First-principles data

Formula	Symmetry	Theory	Shear modulus [GPa]	Young's modulus [GPa]
BaTaSe3	P63/mmc	DFT (r2SCAN)	10	29
CsMn2V2O7Cl	Pma2	r²SCAN+U	18	47
Re2Se3S	P-1	r²SCAN+rVV10	35	87
MgCu2SiS4	Pmn21	DFT (r2SCAN)	31	83
ThY3N4	Cmmm	DFT (r2SCAN)	113	277
CaTi2O5	Pmmn	r²SCAN+rVV10	49	119
Cr2SiO4	Fddd	r²SCAN+U	67	169
NbKCl6	C2/c	r²SCAN+rVV10	8	21
Magnéli phase V7O13	-	r²SCAN+U	94	245
La4Pb2I3	P-3m1	r²SCAN+rVV10	15	37
Ti4InN3	P63/mmc	DFT (r2SCAN)	143	348
Sc2CS	P63/mmc	DFT (r2SCAN)	99	238